Computed values

With optB88-vdW, we obtain for Pt1 Se6 Sn1 Ti1 (space group P3m1) (+1.2% biaxial strain in the (0001) plane) a mean atomic volume of 23.9 A^3/atom. With r²SCAN, we obtain for As1 Ge5 W3 (space group C2) (on the lattice of Ta3Ge5As) a frequency of the lowest Γ-point optical mode (negative values denote imaginary frequencies) of 75.15 cm-1. Calculations on BaMn2Sn2 (space group I4/mmm) (+2.25% shear strain between [100] and [001]) with PBEsol+DMFT yield a largest local d moment surviving at long times in the paramagnet of 3.763 Bohr magnetons and a maximum equal-time d-shell moment of 3.853 Bohr magnetons. Calculations on Rb3Li2I5 (space group Immm) with PBEsol+D3(BJ) yield a mean atomic volume of 34.7 A^3/atom.